| formula | space group | method | ⟨q_Bader⟩(W) [e] | ⟨q_Bader⟩(Mo) [e] | ⟨q_Bader⟩(Cr) [e] |
|---|---|---|---|---|---|
| WMoCr2 | Fm-3m | DFT-r2SCAN | -0.41 | -0.03 | 0.22 |